DFT results

gaseous HfCl2(NH2)2, name: diamidodichlorohafnium by binary-encounter-Bethe (BEB) theory on Hartree-Fock orbitals with an ωB97M-V threshold (remark: not checked against measurements; Hartree-Fock's electronic state may differ from DFT's) → peak total electron-impact ionization cross section 14.9 Å², electron energy at the peak of the ionization cross section 74 eV